compound; space group; case; method; remark; result
Mg2Bi; P6/mmm; -; LDA; -; mean Fermi velocity ⟨vF⟩ 8.804 10⁵ m/s
SiSn; Pm-3m; -; RPBE; -; mean Fermi velocity ⟨vF⟩ 13.68 10⁵ m/s
NiAl2; P-3m1; +1.5% biaxial strain in the (0001) plane, other dimensions held; MS2; doubtful; mean Fermi velocity ⟨vF⟩ 5.822 10⁵ m/s
HfN; P63/mmc, No. 194; -; r2SCAN; doubtful: the k-mesh, or the interpolation on it, may be too coarse; mean Fermi velocity ⟨vF⟩ 4.972 10⁵ m/s
CuGaO2; I4mm, No. 107; under an applied pressure of 12 GPa; r2SCAN+D3(BJ)-ATM; -; mean Fermi velocity ⟨vF⟩ 5.588 10⁵ m/s
HfTiN2; P-6m2, No. 187; at the lattice parameters of HfZrN2; PBEsol; doubtful; mean Fermi velocity ⟨vF⟩ 3.710 10⁵ m/s
PdTe2; P-3m1; at 6 GPa; rSCAN; doubtful; mean Fermi velocity ⟨vF⟩ 6.881 10⁵ m/s
L10 NiCu; P4/mmm; +3% biaxial strain in the (100) plane; LDA; -; "mean Fermi velocity ⟨vF⟩ 2.938 10⁵ m/s; energy relative to the unstrained structure 21.16 meV per atom; average in-plane stress (σxx + σyy)/2 (tensile > 0) 10.20 GPa"